{"compound": "gas-phase ligand-exchange intermediate (reactants WOCl4 + Ga(CH3)3, products WO(CH3)Cl3 + Ga(CH3)2Cl)", "system": "spin singlet, original and newly formed bonds coexisting", "method": "PW6B95-D3(BJ)//ωB97X-D3(BJ)", "remark": "not checked against measurements", "enthalpy at 298 K relative to the separated reactants [kJ/mol]": -17.3}
{"compound": "tetragonal Ru2Al3", "space_group": "I4/mmm", "system": "vacancy-mediated migration of copper, substitutional on the Al site, paired with V_Al", "method": "RPBE on r2SCAN geometries", "remark": "not checked against measurements; an upper bound; activation energies built on it missed their lab check", "migration barrier (within the (001) plane) [eV]": 0.76, "upper bound on the migration barrier (in all three dimensions) [eV]": 2.26, "top of the highest hop in which the guest moves (above the lowest guest-vacancy pair) [eV]": 0.29}
{"compound": "Si vacancy near the interface of HfO2/SiO2 on Si (001)", "system": "Si region, 4.4 Å from its upper (001) boundary with SiO2 (interface no. 1), 4 Si in the site's first coordination shell", "method": "HSE", "remark": "one site in one model; a nearby site is lower; a lower state of another sort isn't counted; the defect moves or rebonds away from this site; this method missed its lab check; includes rebonding", "vertical level above valence band of Si (charge -1 to -2) [eV]": 1.18, "relaxation energy after the vertical transition (charge -1 to -2) [eV]": 0.21, "vertical level above valence band of Si (charge -2 to -1) [eV]": 0.74, "relaxation energy after the vertical transition (charge -2 to -1) [eV]": 0.23, "mass-weighted displacement ΔQ between the charge states (-1/-2) [amu^½ Å]": 8.3}
{"compound": "TiN(111), with a full layer of NH in the places of the next N", "system": "Br atom (no bond to the surface; accepting 3 H bonds from N) of reacted HBr (split into Br (with no bond to the surface) and H (on N)), coverage 1.08 per nm²", "method": "r2SCAN ΔSCF on r2SCAN+rVV10 geometries", "remark": "not checked against measurements; an idealized termination; other products may be lower", "core-level Br 3d5/2 binding-energy shift (relative to Br bonded to H in gaseous HBr, after adding the adsorbate-free surface's work function) [eV]": -7.39, "initial-state part of the Br 3d5/2 shift (relative to Br bonded to H in gaseous HBr, after adding the adsorbate-free surface's work function) [eV]": -4.46, "final-state (screening) part of the Br 3d5/2 shift (relative to Br bonded to H in gaseous HBr, after adding the adsorbate-free surface's work function) [eV]": -2.93}
{"compound": "InGaZnO4 (space group R3m) with 6.25% B substitution on the Ga sublattice (7.7×10²⁰ cm⁻³)", "system": "Ga and Zn on separate crystal planes, periodically arranged neutral dopants, cell fixed to the undoped r2SCAN one, site point group m, spin-orbit interaction omitted", "method": "TASK on r2SCAN geometries", "remark": "not checked against measurements", "band velocity relative to the undoped band's (corrected for the array's band folding, conduction band, at the level that one electron per dopant would reach)": 0.99, "spectral weight kept by the unfolded band (conduction band, at the level that one electron per dopant would reach) [%]": 94, "share of the band on B (conduction band, at the level that one electron per dopant would reach) [%]": 0.5, "share of the band on the replaced atom before doping (conduction band, at the level that one electron per dopant would reach) [%]": 1.1}
{"compound": "wurtzite AlN", "space_group": "P63mc", "system": "Zr on Al's site next to interstitial H, charge +1, spin 1/2, about Cs symmetry, nucleus: Al with 4 N at 1.88 to 1.90 Å, 3.63 Å from the atom with the most spin", "method": "PBEsol on HSE06 geometries", "remark": "this charge is never the stable one", "net spin on the atom (in its Voronoi cell) [electrons]": 0.005}
{"compound": "fluorinated monoclinic HfO2(-111), with 18.3 F per nm²", "system": "surface F atom (bonded to Hf, and to Al of the adsorbate; 0.1 Å above the adsorbate-free surface's top heavy atom; one of 2 alike) beside reacted AlHMe2 (split into CH3Al (on F) and CH4 (with no bond to the surface)), coverage 0.76 per nm²", "method": "r2SCAN on r2SCAN+rVV10 geometries", "remark": "the surface is metastable, as it has a lower form; other products may be lower", "Bader charge of F (ground state) [e]": -0.82, "Bader charge of F (with the core hole, counting its charge) [e]": -0.02, "range of the initial-state F 1s shifts over the like atoms (highest less lowest) [eV]": 0.24}
{"compound": "bare Ru(0001) surface", "system": "Zr atom (bonded to H, 3 N and C, and to 2 Ru of the surface) of intact adsorbed ZrCp(NMe2)3, adsorbed at an areal density of 0.99/nm²", "method": "r2SCAN+rVV10", "remark": "partly dissociated, with a bond stretched by over 18%", "height above the adsorbate-free surface's top heavy atom [Å]": 2.5}
{"compound": "hexagonal WC", "space_group": "P-6m2", "system": "interstitial argon (Ar_i), other low-energy position, Ar in place of a host C pushed off-site, Ar neighbors W ×6 and C ×8, Ar offset 0.17 Å from the nearest regular C lattice site", "method": "PBEsol on rescaled r2SCAN geometries", "remark": "not checked against measurements; the small cell strains the interstitial, raising its energy", "relative energy (above r2SCAN's most stable site, which has Ar next to 6 W and 9 C, host C displaced off the lattice sites; without zero-point energy) [eV]": 0.32}
{"compound": "ferroelectric Pca2_1 ZrO2(111) film sandwiched between Ru(0001) electrodes under short-circuit conditions", "system": "6 cation planes thick, hcp Ru strained to fit the film, abrupt single-domain model, polarization counted from cubic fluorite, with 1/2 O removed for each outermost cation at its top interface, polarized away from the top interface", "method": "TASK on r2SCAN+rVV10 geometries", "remark": "the same calculation in HSE06 missed its lab check", "electron barrier (interface that the polarization points away from) [eV]": 1.75, "electron barrier (interface that the polarization points toward) [eV]": 2.18, "hole barrier (interface that the polarization points away from) [eV]": 3.31, "hole barrier (interface that the polarization points toward) [eV]": 2.88}
{"compound": "arsenic atom replacing tin in a free-standing 1T-SnSe2 monolayer", "method": "HSE", "remark": "such values missed their lab check", "transition level above valence band (+1/0) [eV]": 0.49, "transition level below conduction band (+1/0) [eV]": 1.04, "transition level relative to the vacuum level (+1/0) [eV]": -6.09, "transition level above valence band (0/-1) [eV]": 0.89, "transition level below conduction band (0/-1) [eV]": 0.63, "transition level relative to the vacuum level (0/-1) [eV]": -5.69}
{"compound": "α-quartz GeO2", "space_group": "P3121", "system": "germanium-site manganese (Mn_Ge)", "method": "r²SCAN", "unpaired electrons (charge +2)": 1, "unpaired electrons (charge +1)": 2, "unpaired electrons (charge 0)": 3, "unpaired electrons (charge -1)": 4, "local moment on the Mn atom (charge +2, in its PAW sphere) [μB]": 0.98, "local moment on the Mn atom (charge +1, in its PAW sphere) [μB]": 1.70}
{"compound": "zincblende Si0.5Ge0.5", "system": "silicon-site gold (Au_Si), ordered alloy, total magnetic moment 0 μB for q = -1 and 1 μB for q = -2", "method": "DD-r2SCAN", "remark": "the spin is unsure; the same atoms are lower as another defect", "mass-weighted displacement ΔQ between the charge states (-1/-2) [amu^½ Å]": 1.93, "largest displacement of an atom between the charge states (-1/-2) [Å]": 0.08}
{"compound": "missing Si atom near the SiO2/4H-SiC(1-100) interface", "system": "0.2 Å into the 4H-SiC from interface 2, at a site bonded to 3 C + 1 O, Fermi level at the VBM of 4H-SiC, against Si", "method": "HSE", "remark": "one site in one model; not checked against measurements", "formation energy (charge -2) [eV]": 12.65, "formation energy (charge -3) [eV]": 15.80, "formation energy (charge -4) [eV]": 19.50}
{"compound": "wurtzite ZnO", "system": "fluorine-nitrogen pair (F_O–N_O), charge +1, Cs symmetry, local vibrational mode: the only one", "method": "PBEsol at r2SCAN's lattice", "remark": "its lab check passed, but had no case like this", "harmonic wavenumber [cm-1]": 631}
{"compound": "adsorbate-free RuAl(110)", "system": "ordered monolayer of the sulfonic acid C6H6O3S (R-SO3H → RSO3* + ½ H2, R = phenyl), Γ = 3.19 molecules nm⁻², 2/cell", "method": "BEEF-vdW on rev-vdW-DF2 geometries", "remark": "this kind of calculation missed its lab check; r2SCAN+rVV10's magnetism here may be an artefact; such changes were mostly too negative; a ring has leant over, and binds through its carbons", "change in work function on coating [eV]": -1.26}
{"compound": "rocksalt PbSe", "system": "lead-site zinc (Zn_Pb), chemical potentials referenced to the elemental phases", "method": "rev-vdW-DF2 with HSE06 band edges", "remark": "not checked against measurements", "formation energy with Fermi level in mid gap [eV]": 0.62, "most stable charge with Fermi level in mid gap [e]": 0.00}
{"compound": "cubic ScAl", "space_group": "Pm-3m", "system": "freestanding NW (wire axis ∥ [100], D = 0.76 nm), wire stoichiometry Al4Sc4, 8 atoms in the 1D unit cell, temperature 300 K, axial current flow", "method": "RPBE on rescaled r2SCAN geometries", "remark": "not checked against measurements", "ballistic conductance [G₀]": 2.98, "ballistic conductance per cross-sectional area [×10¹⁵ S/m²]": 0.496, "ratio to the bulk's ballistic conductance per area": 1.31, "ratio to the bulk's conductivity (at the same constant relaxation time)": 0.859, "share of the ballistic conductance in the majority spin channel [%]": 49}
{"compound": "H_i near the HfO2/GaAs(110) interface", "system": "5.4 Å into the amorphous HfO2 from interface 1, the upper (110) face of GaAs against HfO2, bonded to 1 O at charge +1, bonded to 2 Hf at charge -1", "method": "HSE", "remark": "one site in one model; the H stays a proton, with its electrons on the stack's own atoms", "net spin moment (charge state 0) [μB]": 1, "length of the H atom's shortest bond, to O (charge state 0) [Å]": 0.981, "intrinsic atomic orbital (IAO) charge of the H atom (charge state 0) [e]": 0.36, "largest Hirshfeld spin of one atom, on Hf (charge state 0) [μB]": 0.38}
{"compound": "the gas-phase protolysis Ti(CH3)Cl3 + H2O2 → Ti(CH3)(OOH)Cl2 + HCl", "method": "PW6B95-D3(BJ)//ωB97X-D3(BJ)", "remark": "the same calculation in ωB97M-V missed its lab check on transition metals' reaction enthalpies", "reaction enthalpy at 298 K [kJ/mol]": 1.5}
{"compound": "one Na atom adsorbed on θ-TaN(0001) with NH occupying every site of the next N layer", "method": "RPBE", "remark": "the same calculation in r2SCAN+rVV10 missed its lab check on barriers; an idealized termination", "hopping diffusion barrier in the easiest direction [eV]": 0.258}
{"compound": "protolytic elimination of CH3OH from Ta(CH3O)5 + HCl to form Ta(CH3O)4Cl in the gas phase", "method": "PW6B95-D3(BJ)//ωB97X-D3(BJ)", "remark": "the same calculation in ωB97M-V missed its lab check on transition metals' reaction enthalpies", "reaction enthalpy at 298 K [kJ/mol]": -33.9}
{"compound": "hexagonal MoP", "space_group": "P-6m2", "system": "WC-type crystal, [1-100] shear loading on (0001), cell otherwise free to relax", "method": "RPBE", "true shear stress (at 19.2% shear strain) [GPa]": 19.7, "true shear stress (at 21% shear strain) [GPa]": 19.0}
{"compound": "sapphire (Al2O3)", "system": "magnesium-nitrogen pair (Mg_Al–N_O), charge +1, spin 1/2, about C1 symmetry, nucleus: Mg with 5 O at 1.85 to 2.22 Å and 1 N at 2.15 Å, part of the defect, 2.15 Å from the atom with the most spin", "method": "r2SCAN on HSE06 geometries", "remark": "the isotropic part lacks core polarization", "isotropic ²⁵Mg hyperfine coupling a [MHz]": 2.31, "axial ²⁵Mg hyperfine coupling b (A∥ = a + 2b) [MHz]": -0.44}